First-principles data

| formula | symmetry | case | method | result |
|---|---|---|---|---|
| rhombohedral ordered CuTe0.5Se0.5 | R3m, rhombohedral | - | r2SCAN | ω_p 5.24 eV; root mean square (RMS) electron velocity on the Fermi surface 5.42 ×10⁵ m/s; electrical resistivity times electron MFP 10.1 ×10⁻¹⁶ Ω m²; minimum unscreened plasma frequency 4.82 eV; Drude plasma energy (maximum over directions) 5.44 eV; product of bulk resistivity and mean free path (ρ_0λ) along the optimal axis 9.42 ×10⁻¹⁶ Ω m² |
| rhombohedral TlPuBr6 | R-3, rhombohedral | - | r2SCAN+rVV10 | hole effective mass m_h* in the (001) plane 14 m_e; m_h* along c 11 m_e |
| monoclinic SnSO4 | P21/c, monoclinic | 119Sn Mössbauer spectrum | r2SCAN | δ(Sn) relative to CaSnO3 or SnO2 3.84 mm/s; quadrupole splitting (QS) at the Sn site 1.48 mm/s; zz component of the Sn electric-field-gradient tensor in its principal axis system -17.8 ×10²¹ V/m²; η of the EFG at Sn 0.07 |
| skutterudite PrOs4Sb12 | - | - | r2SCAN | lightness in the CIE L*a*b* color space 74; CIE a* 0.00; b* -4; CIE 1976 a,b chroma 4 |